Calculated properties

Crystal & Space group & System & Theory & Remark & Result & lab value \\
\hline
ScGaAlN3 & I4mm & -2% biaxial strain in the (001) plane & MS2 & - & calculated band gap Eg 1.2 eV & - \\
ordered In0.75Ga0.25Se & I-42m & +0.5% biaxial strain in the (001) plane & LDA & - & lattice strain Δd/d0 of the (001) planes -0.261 % & - \\
InVTe4 & P-6m2 & no spin & LDA (VWN) & doubtful: it includes the strain energy of another functional's geometry & total energy referenced to the ferromagnetically initialised calculation -70.85 meV per V atom & - \\
1T-HfSe2 & P-3m1 & +0.5% biaxial strain in the (0001) plane & PBE+D3(BJ) & - & calculated band gap Eg 0.3 eV & unstrained HfSe2 (P-3m1): band gap 1.1 eV \\
SnCdHgSe3 & P3m1 & - & LDA & doubtful: the gap is so narrow that the bands may be inverted & me* 0.15 m₀ & - \\
ordered Hf0.5Ti0.5O2 & Pmmm & +2.25% shear strain between [100] and [001] & PBEsol & - & mean nearest-neighbour distance 1.991 Å; d_min(Hf–first shell) 2.021 Å; longest Hf bond length in the first coordination shell 2.082 Å & - \\
Hf3C2 & P63/mmc & - & PBEsol & - & average DOS within approximately ±0.2 eV of the Fermi level 0.264 states/eV per atom & - \\
Re6PbGeC2 & P4/mmm & - & PET-OMat-S (machine-learned potential) & without LO-TO splitting & maximum zone-center phonon frequency (no LO-TO splitting) 762 cm⁻¹ & - \\
L11 CoPt & - & - & PBEsol & - & average DOS within approximately ±0.2 eV of the Fermi level 1.089 states/eV per atom; average electron speed at the Fermi level 3.843 10⁵ m/s; spin polarisation near the Fermi level -64.98 %; largest on-site spin moment 1.913 Bohr magnetons & CoPt (CuAuI type, P4/mmm): ordered moment 1.6 μB (for Co, ordered) \\
LiMgBO3 & C2/c & - & LDA & doubtful & hole effective mass mh* harmonically averaged over directions 2.086 m₀ & - \\
ZrSnSe4 & - & sheet, +6% biaxial strain in its plane & PBE & without LO-TO splitting & maximum zone-center phonon frequency (no LO-TO splitting) 214 cm⁻¹ & - \\
Ga3Al3N3As2P & P31m & - & PBEsol & - & average DOS within approximately ±0.4 eV of the Fermi level 0.120 states/eV per atom & - \\
ordered Mg0.25Zn0.75O & P3m1 & +3% uniaxial strain along [0001] & PBEsol & - & lattice parameter a 3.221 Å; unit-cell parameter c 10.68 Å; theoretical density 4.924 g/cm^3; mean nearest-neighbour distance 1.979 Å; d_min(O–first shell) 1.965 Å; longest O bond length in the first coordination shell 1.998 Å & - \\
Rb2Li2TeSe3 & P3m1 & at 0.5 GPa & PBE & - & hole effective mass mh* harmonically averaged over directions 1.199 m₀ & - \\
SiC & P-6m2 & - & GFN1-xTB (tight binding) & - & frequency of the lowest Γ-point optical mode (negative values denote imaginary frequencies) 13.53 cm⁻¹ & - \\
Ti2V2Mn2FeCo & P4mm & +2% uniaxial strain along [001], other dimensions held & SevenNet-0 (machine-learned potential) & - & strain energy 4.322 meV atom⁻¹; longitudinal stress in uniaxial tension (+) or compression (−) 5.320 GPa & - \\
GdCu5Sn & Pnma & - & PBE+U & - & largest on-site spin moment 6.920 Bohr magnetons & - \\
WSeTe & P-6m2 & - & LDA & - & enthalpy of formation -0.3 eV atom⁻¹ & - \\
GeO & - & 2D form & HSE06 & - & calculated band gap Eg 3.3 eV & - \\
Al5NP2As2 & R3m & - & r2SCAN+rVV10 & doubtful: it includes the strain energy of another functional's geometry & enthalpy of formation -0.6 eV atom⁻¹ & - \\
cubic ZrN & - & +1% biaxial strain in the (001) plane & r2SCAN & - & average DOS within approximately ±0.2 eV of the Fermi level 0.332 states/eV per atom; average electron speed at the Fermi level 10.19 10⁵ m/s; strain energy 4.381 meV atom⁻¹; avg. in-plane stress (+ = tension) 5.823 GPa & - \\
CsCl-type FeSi & - & - & AM05 & doubtful: it includes the strain energy of another functional's geometry & energy relative to the P213 phase -6.70 meV atom⁻¹ & - \\
Rh2O3(II)-type In2O3 & - & +1.5% biaxial strain in the (001) plane, other dimensions held & PBE & - & me* 0.11 m₀ & unstrained In2O3 (Ia-3): electron mass 0.3 m_e (density-of-states) \\
Ga2SbI & P-6m2 & - & LDA & - & calculated band gap Eg 0.0 eV & - \\
ordered Mg0.5Zn0.5O & Cm & -1% biaxial strain in the (001) plane & PBEsol & doubtful & hole effective mass mh* harmonically averaged over directions 0.908 m₀ & - \\
Ge2V2Te5 & P-3m1 & - & rev-vdW-DF2 & - & theoretical density 6.340 g/cm^3; mean nearest-neighbour distance 2.822 Å; lattice parameter a 4.035 Å; unit-cell parameter c 16.44 Å; mean V-site bond distance (CN = 6) 2.796 Å & - \\
corundum V2O3 & - & at 15 GPa & PBEsol & doubtful: differences from other cells or methods may come from unequal k-meshes, smearings or other settings & largest on-site spin moment 0.746 Bohr magnetons & V2O3 (R-3c) at ambient pressure: ordered moment 1.2 μB (for V) \\
ZrSi3O8 & P3 & +0.8% uniaxial strain along [0001] & HSE06@PBE & - & calculated band gap Eg 6.8 eV & - \\
KLaTi2O6 & Amm2 & - & SevenNet-l3i5+D3(BJ) (machine-learned potential) & - & frequency of the lowest Γ-point optical mode (negative values denote imaginary frequencies) 48.36 cm⁻¹ & - \\
L12 LuAl3 & - & +2% biaxial strain in the (001) plane, other dimensions held & PBE & without LO-TO splitting & maximum zone-center phonon frequency (no LO-TO splitting) 268 cm⁻¹ & - \\
ZrSSe & - & 2D form & HSEsol & doubtful & conduction band minimum below the vacuum level 5.6 eV & - \\
NiNbSi2 & Pmmm & - & LDA & - & average DOS within approximately ±0.2 eV of the Fermi level 0.505 states/eV per atom; average electron speed at the Fermi level 4.214 10⁵ m/s & - \\